First-principles data

At the PET-OMat-S (machine-learned potential) level, CNTi3 in R3m shows a cell volume per atom of 11.7 Å³ per atom.